Calculated properties

Formula	Space group	Theory	Largest single-site spin moment (m_max) [Bohr magnetons]
GdRbTe4	P4/nbm	DFT-r2SCAN	7.095